We ran r²SCAN+rVV10 on tetragonal Br4 Cu1 Fe1 [P-42c, tetragonal] and found that its cell volume per atom is 28 Å³ per atom. We ran PBE on monoclinic Cr1 Cs1 I3 [C2/c, monoclinic] and found that its cell volume per atom is 42 Å³ per atom.